When a free-standing fluorite-type CeO2 (Fm-3m) nanosheet with (111) faces and 5 cation layers (with 3 × (O replaced by NH) on each face per 51 Å² cell) is calculated with r²SCAN+rVV10 (remark: not checked against measurements), the surface stress along the cell's 7.67 Å edge (positive if tensile) is 2.45 N/m, the surface stress perpendicular to the cell's 7.67 Å edge (positive if tensile) is 2.44 N/m and the magnitude of the shear surface stress along the cell's 7.67 Å edge is 0.01 N/m.